Calculations on MnHfF6 in Fm-3m with r2SCAN+rVV10 yield a highest spin moment of any atom of 4.442 μB.
With mTASK, we obtain for a sheet of RaGa2Br6 in R3 (1 layer) (remark: doubtful) an average electron effective mass of 3.30 m0.
Calculations on the Mg_Ti defect in TiAu2 in I4/mmm (doped with 20% magnesium) with WC yield an electronic density of states near the Fermi level (within about 0.4 eV) of 0.530 states/eV per atom, a total spin magnetic moment of the cell of 0.000 μB and a highest spin moment of any atom of 0.000 μB.
With HSEsol, we obtain for Cu4Si in I4/m an electronic density of states near the Fermi level (within about 0.4 eV) of 0.186 states/eV per atom.
With r2SCAN+rVV10, we obtain for a neutral N vacancy (next to 4 Ti and 2 Zr) in CrTi2ZrN4 in P4/mmm (32-atom cell, from the pure elements) a ΔEf of 3.33 eV.
Calculations on the (11-20) surface of Au2AgZn in R-3m (4.3 Å film) with DFT-r2SCAN yield a surface energy per unit area of 1.04 J/m2.
Calculations on Co3PtCu8Al2 in Pm with MACE-MPA-0 (machine-learned potential) yield a ΔHf of -0.05 eV per atom.
With rVV10, we obtain for Ga2SeS in Cm a V/N of 24.0 Å^3/atom.